| Crystal | Symmetry | Method | Remark | Energy of mixing from Bi2OS2 and Y2OS2 in the Ibam structure [meV/atom] |
|---|---|---|---|---|
| YBiOS2 | Ima2 | hybrid DFT (HSE06) | doubtful: it includes the strain energy of another functional's geometry | -1.713 |